otherwise H-covered InN(0001)-2×2 with N adatoms, reaction CH3* + H* → CH4(g) (recombinative desorption) at an adatom and the nearest rest atom (N-CH3 and In-H), 1.30 nm² cell; r2SCAN+rVV10; d(C–H) at the TS (bond formed): 1.79 Å; R(N-C) in the transition-state geometry, bond broken: 2.34 Å; R(In-H) in the transition-state geometry, bond broken: 1.93 Å; lower bound on the imaginary frequency of the transition state: 1019 cm-1